Computed values

An O atom (of a hydroxyl; neighbours Zn at 2.04 Å (which has 5 O), Ga at 2.06 Å (5 O), Zn at 2.15 Å (6 O); H at 0.972 Å; 0.97 Å from the defect) at interstitial H (charge -1; as a hydroxyl; nearest metals Zn at 2.5 Å, Zn at 2.6 Å, Ga at 2.7 Å, Zn at 2.8 Å and Ga at 3.2 Å) in amorphous InGaZnO4 (cooled at 3 K/ps) was studied in LAK ΔSCF on r²SCAN geometries (remark: a learned potential made the glass; metals trap two of the electrons, and in HSE06 such forms are almost never as stable as charge +1; includes a lasting rearrangement of the glass; without the cell's charged background, about 0.2 eV higher per unit of positive charge), where its core-level O 1s binding-energy shift (relative to its element's mean in the defect-free film) equals 1.32 eV.